| formula | symmetry | method | result |
|---|---|---|---|
| YCr4C4 | I4/m | DFT-r2SCAN | d_NN(Cr–C) 1.90 angstrom; d_NN(Y–C) 2.62 angstrom |
| C3H10HgI3N | P21/c | r2SCAN+rVV10 | d_NN(N–H) 1.03 angstrom; d_NN(H–C) 1.09 angstrom; d_NN(Hg–I) 2.73 angstrom |
| Ca8Ag2In | Cm | DFT-r2SCAN | d_NN(Ca–Ag) 3.07 angstrom; d_NN(Ca–In) 3.19 angstrom |
| Tl4HoEr3S8 | R-3m | r2SCAN+rVV10 | d_NN(Er–S) 2.72 angstrom; d_NN(Ho–S) 2.72 angstrom; d_NN(Tl–S) 3.20 angstrom |
| TlZnBe3F9 | P-6c2 | DFT-r2SCAN | d_NN(Be–F) 1.53 angstrom; d_NN(Zn–F) 2.02 angstrom; d_NN(Tl–F) 2.82 angstrom |
| Na2CeO3 | C2/m | DFT-r2SCAN | d_NN(Ce–O) 2.25 angstrom; d_NN(Na–O) 2.39 angstrom |
| V2CoPd6 | Fmmm | DFT-r2SCAN | d_NN(V–Pd) 2.59 angstrom; d_NN(Co–Pd) 2.64 angstrom |
| Nb6VAl | Cmmm | DFT-r2SCAN | d_NN(Nb–V) 2.75 angstrom; shortest Nb–Nb bond length 2.81 angstrom; d_NN(Nb–Al) 2.82 angstrom |
| SrMgIrGe2 | I-4m2 | DFT-r2SCAN | d_NN(Ir–Ge) 2.58 angstrom; d_NN(Mg–Ge) 2.58 angstrom; d_NN(Sr–Ge) 3.28 angstrom |
| La4Bi2Te | I-42d | r2SCAN+rVV10 | d_NN(La–Te) 3.20 angstrom; d_NN(La–Bi) 3.27 angstrom |
| TaFeRuGa | F-43m | DFT-r2SCAN | d_NN(Ru–Ga) 2.61 angstrom; d_NN(Ta–Fe) 2.61 angstrom |
| MgIn12Bi6 | R-3m | r2SCAN+rVV10 | shortest In–In bond length 3.00 angstrom; d_NN(Mg–Bi) 3.08 angstrom |
| Pd8P | I4/mmm | DFT-r2SCAN | d_NN(Pd–P) 2.63 angstrom; shortest Pd–Pd bond length 2.66 angstrom |
| Rb2AgBrF3 | Amm2 | DFT-r2SCAN | d_NN(Ag–F) 2.08 angstrom; d_NN(Ag–Br) 2.49 angstrom; d_NN(Rb–F) 2.81 angstrom |
| SmGaSb2 | C2221 | r2SCAN+rVV10 | shortest Ga–Ga bond length 2.53 angstrom; d_NN(Ga–Sb) 2.73 angstrom; shortest Sb–Sb bond length 3.05 angstrom; d_NN(Sm–Sb) 3.22 angstrom |
| RbCoVF6 | C2/c | r2SCAN+U | d_NN(V–F) 1.91 angstrom; d_NN(Co–F) 1.99 angstrom; d_NN(Rb–F) 2.93 angstrom |